DFT results

Compound & Space group & Theory & Distance from the electrons' edge to the other spin's [eV] & Electrons' distance to the next band at their edge [eV] & Holes' least distance to the next band, among the states near their edge [eV] & Hole mass in the lightest direction [mₑ] & Hole mass in the heaviest direction [mₑ] & Distance from the holes' edge to the other spin's [eV] \\
\hline
BaLu$_{2}$O$_{4}$ & Pnma & a calculation of effective masses (r²SCAN on HSE06's structure, without spin-orbit coupling) & 0.00 & 0.72 & 0.00 & 2.45 & 3.31 & 0.00 \\
BiCuO$_{2}$ & P2$_{1}$/m & r2SCAN & 0.00 & 1.59 & 0.24 & 1.09 & 6.70 & 0.00 \\
SrNdGaO4 & Cmcm & r2SCAN & 0.00 & 1.01 & 0.00 & 1.67 & 5.06 & 0.00 \\
ZnGeN$_{2}$ & P3m1 & a calculation of effective masses (r²SCAN on HSE06's structure, without spin-orbit coupling) & 0.00 & 3.84 & 0.31 & 0.56 & 1.87 & 0.00 \\
beta-CuSCN & R3m & a calculation of effective masses (r²SCAN on HSE06's structure, without spin-orbit coupling) & 0.00 & 0.79 & 0.00 & 0.92 & 1.01 & 0.00 \\
NaLiTe & Pnma & r2SCAN & 0.00 & 0.71 & 0.04 & 0.39 & 3.36 & 0.00 \\